First-principles data

| formula | symmetry | functional | shear modulus [GPa] | Young's modulus [GPa] |
|---|---|---|---|---|
| Ni8O7(O2) | R-3m | r²SCAN+U+rVV10 | 101 | 262 |
| Cr2InK2S8V | No. 12 | r²SCAN | 18 | 48 |
| MnSn5O12 | Pmmm | r²SCAN+rVV10 | 100 | 260 |
| Pd2Cu10AgAu11 | P4/mmm | r²SCAN | 31 | 88 |
| B2C6Ta7 | No. 194 | r²SCAN | 220 | 542 |
| NaTa3N4 | P63/mmc | r²SCAN | 94 | 243 |
| AgPS | No. 62 | r²SCAN | 19 | 51 |
| Cd2O3 | No. 14 | r²SCAN | 31 | 86 |